With DFT-LDA, we obtain for SrTiO3 perovskite ((111) film at +3% biaxial strain, space group Cc, pseudocubic axes a ≤ b ≤ c) (remark: the same calculation in r2SCAN+rVV10 missed its lab check; the cell is polar, so this may be a frozen ferroelectric's response; r2SCAN+rVV10 missed a lab check of how strain shifts anatase's soft mode; omits the quantum motion that keeps real SrTiO3 non-polar) a fraction of the a-axis ionic permittivity due to the soft mode of 0.29 and a relative contribution of the soft mode to the lattice dielectric constant along c of 0.48.